Calculated properties

Formula  Space group  Case  Functional  Remark  Result  expt.
ScPtAgZn  No. 216  (110) facet, 6.8 Å thick film  r2SCAN  -  work function 4.1 eV  -
Ni3Sn2  No. 166  -  r2SCAN+rVV10  doubtful: it includes the strain energy of another functional's geometry  formation energy -0.2 eV/atom  Ni3Sn2 (phase not stated): formation enthalpy -0.324 eV/atom (298 K)